DFT results

- Ni₃Ga (space group Pm-3m): DFT-LDA magnetic moment per atom 0.18 μB/atom; vs expt.: Ni3Ga (Pm-3m): saturation moment per atom 0.029 μB (doped with 0.1 at.% Fe; printed per Fe atom, magnetization)
- Zn4Si (space group Im-3m): r2SCAN+SOC calculated band gap E_g 0.00 eV
- YGa3N4 (space group Pmm2): r2SCAN+D3(BJ) cell volume per atom 12.7 A^3/atom
- VAl2 (space group Cmmm): r2SCAN+rVV10 DOS near E_F (about ±0.2 eV) 0.633 states/eV per atom, ħω_p (directional average) 3.882 eV, (ρλ)_avg over directions 11.82 10⁻¹⁶ Ω m²
- Zr₃Sb₂O₃ (space group Cmcm): DFT (PBEsol) calculated band gap E_g 0.00 eV
- CsKPdGe₂ (space group P-6m2): HSE06 hybrid DFT cell volume per atom 43.5 A^3/atom
- TiWSeTe₃ (space group P3m1): MS1 calculated band gap E_g 0.00 eV
- Hf2SnC (space group R3m): r2SCAN-L DOS near E_F (about ±0.2 eV) 0.345 states/eV per atom, Fermi-surface average of v_F 6.449 10⁵ m/s
- Hf₅BN₄ (space group I4/m): vdW-DF3-opt1 DOS near E_F (about ±0.2 eV) 0.256 states/eV per atom
- LaSc₂Al₃N₆ (space group P3m1): r2SCAN meta-GGA heat of formation -1.47 eV/atom
- V2CGe (space group R-3m): r2SCAN meta-GGA calculated band gap E_g 0.00 eV; vs expt.: V2CGe (MAX phase, P63/mmc): band gap 0 eV (a metal, no gap)
- BaAuCdGe₂ (space group I-4m2): r2SCAN meta-GGA DOS near E_F (about ±0.2 eV) 0.259 states/eV per atom, ħω_p (directional average) 4.529 eV, in-plane Drude plasma frequency 4.529 eV, free-carrier plasma energy in the c direction 4.528 eV, (ρλ)_avg over directions 20.17 10⁻¹⁶ Ω m², basal-plane ρλ 20.12 10⁻¹⁶ Ω m²
- Te₂As₂S (space group R-3m), at a pressure of 1 GPa: evGW0@r2SCAN calculated lowest direct bandgap 0.756 eV
- GaNbO₄ (space group P2/c): AM05 m_e* 1.08 m_e
- Co2AlGe2 (space group P-3m1): DFT-LDA (remark: without LO-TO splitting) top zone-centre optical mode 365 cm⁻¹
- Ni₂CuAl₄ (space group I4/mmm): r2SCAN meta-GGA DOS near E_F (about ±0.2 eV) 0.322 states/eV per atom
- MgSbS₂Br (space group C2/m): HSE06 hybrid DFT mean nearest-neighbour (NN) distance of bromine for a coordination number of 2 2.627 Å
- Si₂Ge₃C (space group Imm2), +1% biaxial strain parallel to (001), zero out-of-plane strain: HSE06 hybrid DFT (remark: doubtful) calculated lowest direct bandgap 0.598 eV
- InAl5N4As2 (space group R3), +2.4% biaxial strain in the (0001) plane, other dimensions held: DFT (PBEsol) (remark: without LO-TO splitting) top zone-centre optical mode 741 cm⁻¹
- BaNi₂Ti₂O₇ (space group I4/mmm): HSE06 hybrid DFT (remark: not the ground state) calculated band gap E_g 2.31 eV
- BaAg₂NbS₄ (space group I222): DFT (PBEsol) heat of formation -0.87 eV/atom
- Zn4S2SeTe (space group Cm): r2SCAN meta-GGA bulk modulus B 65 GPa
- NaAlAsH (space group P6₃mc), at a pressure of 9 GPa: r2SCAN meta-GGA a-axis lattice constant 3.855 Å, lattice parameter c 9.690 Å, crystal density 3.352 g/cm3, mean NN distance 1.979 Å, minimum first-shell coordination distance d_min of Al 1.619 Å, maximum first-shell bond length around aluminum 1.619 Å
- ordered Cs₁.₅Rb₀.₅Te (space group P-4m2), under biaxial strain of +1.5% in the (001) plane: vdW-DF3-opt1 strain energy E_s 1.426 meV per atom, ⟨σ_∥⟩ (tension positive) 0.280 GPa